HSE gives interstitial N in wurtzite GaN (P63mc) (charge +1, spin 1, about Cs symmetry, nucleus: Ga with 4 N at 1.92 to 1.95 Å, 4.58 Å from the atom with the most spin, mean of 2 alike) (remark: the isotropic part lacks core polarization) a ⁶⁹Ga isotropic hyperfine coupling of 6.27 MHz and an axial hyperfine coupling constant b of ⁶⁹Ga (with A∥ = a + 2b) of 0.86 MHz.